DFT results

| crystal | symmetry | case | theory | remark | ballistic conductance divided by width (G_b/W) [G₀/nm] | ballistic conductance normalised to cross-sectional area [×10¹⁵ S/m²] | ballistic conductance per area normalized to the bulk value | ratio of electrical conductivity to that of the bulk for a common constant relaxation time |
|---|---|---|---|---|---|---|---|---|
| Re | P63/mmc | free-standing 2.23 nm thick (0001) film, 10 atomic layers, 300 K, current along [11-20] | r2SCAN | not checked against measurements | 29.6 | 1.03 | 0.926 | 0.923 |